DFT results

Task: estimate the PBE+D3(BJ) result for a sheet of ZrTe2 (P-3m1) (2 layers).
Answer: electron work function 4.88 eV

Task: estimate the PBE+D3(BJ) result for a sheet of vulcanite (CuTe) (Pmmn) (3-layer-thick film).
Answer: mean nearest-neighbour (NN) spacing 2.591 Å, distance between the outermost atomic planes 17.63 Å and mean layer spacing 6.854 Å

Q: What does PBE give for hexagonal CoZn(10-10) (P63/mmc) (slab thickness = 9.0 Å)?
A: The electron work function is 4.46 eV.

Task: estimate the PBEsol result for the (100) surface of AlB2N3 (I-4m2) (5.4 Å film).
Answer: surface formation energy 0.94 J/m2

Task: estimate the r²SCAN result for the neutral copper interstitial (Cu_i) in orthorhombic ordered In0.6Al0.4P (Imm2) (30-atom supercell, referenced to the pure elements) (remark: doubtful: it includes the strain energy of another functional's geometry).
Answer: energy of formation 2.22 eV

Q: What does PBE+D3(BJ) give for a neutral Si vacancy (site 1 of 7) in SnSi7C8 (Pm) (32-atom cell, from the pure elements) (remark: doubtful: it includes the strain energy of another functional's geometry)?
A: The energy of formation is 7.37 eV.

Task: estimate the MACE-MPA-0 (machine-learned potential) result for a substitutional selenium impurity at the sulfur site (Se_S) (site 6 of 9) in monoclinic TaS3 (P21/m) (1 out of 36) (remark: doubtful: it includes the strain energy of another functional's geometry).
Answer: substitutional energy 0.33 eV

Task: estimate the PBEsol result for a substitutional nitrogen impurity at the oxygen site (N_O) (next to 3 In and 1 Zn) in rhombohedral InGaZnO4 (R3m) (dopant: N, 6.25%).
Answer: a-axis length 3.317 Å, unit cell dimension c 25.89 Å, mean dopant-site bond length (CN = 4) 2.128 Å and volume change per atom 0.320 %

Q: What does PET-MAD-S 1.6 (machine-learned potential) give for a sheet of rhombohedral GeBiSbSe4 (R3m) (layer count 1) (remark: doubtful: it includes the strain energy of another functional's geometry)?
A: The enthalpy of formation is -0.25 eV per atom.

Task: estimate the PBEsol result for Co7Al9 (Pm-3m).
Answer: DOS near EF (about ±0.4 eV) 0.541 states/eV per atom, spin polarisation of the electronic states near the Fermi level 10.45 % and maximum local spin moment 0.303 Bohr magnetons

Task: estimate the TPSS result for monoclinic ordered In0.4Ga0.4Al0.2Sb0.2As0.8 (Cm) (remark: doubtful: it includes the strain energy of another functional's geometry).
Answer: enthalpy of mixing ΔH_mix from the Cm end members In2Ga2AlSb5 and In2Ga2AlAs5 10.14 meV/atom

Q: What does LDA give for rhombohedral ordered In0.5Al0.5Sb (R3m)?
A: The a-axis length is 4.449 Å and the unit cell dimension c is 21.79 Å.